Computed values

Q: What does HSE06//r2SCAN+rVV10 give for the removal of one surface atom as SrCl2(g) on SrO-terminated tetragonal SrTiO$_3$(001), initially clean, with 2.5 HCl nm⁻² adsorbed (A = 1.21 nm² per surface cell) (remark: not checked against measurements; an upper bound)?
A: The lowest removal energy found among the sites, with any ligands supplied by the surface is 3.69 eV.